Calculated properties

According to rev-vdW-DF2, the band of the scissor of SiH2 bonded to C and Ge (one mode per cell) at the reacting site after the step SiH3CH3(g) → SiH2CH3* + H* (at the two atoms of one dimer (bare Si and bare Ge)) on pristine Si(001)(2×1) (2.4 nm² cell) (remark: not checked against measurements; the product may have lower forms) has an infrared band strength per cell for out-of-plane polarisation of 2.8 km/mol.
At the DFT (PBEsol) level, the band of the Si-O stretch of OH bonded to Si (mixed with the motion of the slab's own bonds; one mode per cell) at the reacting site after the step O-H* + GaMe3 → O-GaMe2* + CH4 on α-cristobalite SiO2(101) with 4.9 single silanols per nm² (1.6 nm² cell) (remark: not checked against measurements; the product may have lower forms; rough, from few k-points) shows an absolute IR intensity A per cell (E ∥ surface, both directions summed) of 240 km/mol.